Simulation summary

Crystal, Space group, Case, Functional, Calculated smallest direct gap [eV]
monoclinic Ba₆S₅Te, #12, under +6.75% shear between [001] and [010], RS-DDH+SOC, 3.252
monoclinic FrBrCl, #12, at 3 GPa, DD-r2SCANH, 4.104